Calculated properties

Within r2SCAN molecular dynamics, the recoil ejection of N from the surface of initially bare Mo(110), then modified (added N: 14.3 per nm²) (kick along the outward normal to the N atom, which has 2 N-Mo bonds to the surface and is outermost, 0.84 nm² cell at 0 K, one trajectory after a recoil of 8.372 eV) is found to have a rise in potential energy 5.23 fs into the simulation of 2.03 eV, a rise in potential energy 11.66 fs into the simulation of 4.37 eV, a rise in potential energy 19.66 fs into the simulation of 5.47 eV, a rise in potential energy 29.15 fs into the simulation of 6.07 eV, a rise in potential energy 39.94 fs into the simulation of 6.48 eV and a rise in potential energy 53.88 fs into the simulation of 6.76 eV.

the dissociation of adsorbed CH3CH2I into adsorbed C2H5 and I on CH2CHCHCH2-precovered Ru(0001) (2.0 CH2CHCHCH2 per nm²) (1.02 nm² cell) was studied in harmonic transition-state theory on optB88-vdW//rev-vdW-DF2 (remark: the same calculation in rev-vdW-DF2 missed its lab check on clean surfaces' barriers; the barrier may be too low, as DFT didn't follow the whole path), where its log10 kf(200 °C) in s⁻¹ equals 11.5, its log10 kf(300 °C) in s⁻¹ equals 11.9, its log10 kf(400 °C) in s⁻¹ equals 12.1 and its log10 kb (s⁻¹ per site, unit coverages) at 300 °C equals -1.8.

Within r2SCAN meta-GGA, the (Nb_Hf + Lu_Hf) complex in m-HfO2 (in its lowest form at each charge) (remark: its two charges lie on unlike sites or axes; not checked against measurements) is found to have a (0/1-) acceptor level above the valence band of 3.40 eV, a pressure coefficient of the (0/-1) transition level relative to the valence band maximum of 19 meV/GPa and a pressure coefficient of the (0/-1) transition level relative to the conduction band, as depth below the CBM of -13 meV/GPa.

Within a mean-field microkinetic model on r2SCAN+rVV10//rev-vdW-DF2 (worse than guessing on published processes), the Rh(EtCp)(chd)/H2 thermal ALD process for Rh on Rh(100) (doses: 10 Pa for 2 s then 100 Pa for 10 s, with 5 s purges, chd: 1,3-cyclohexadiene) (remark: this model missed its lab check; the model has no sink for the precursor's carbon, so any that stays limits growth; self-limited growth) is found to have a net growth per cycle (GPC) of Rh at 300 °C of 0.91 atoms/nm² and a net growth per cycle (GPC) of Rh at 400 °C of 1.4 atoms/nm².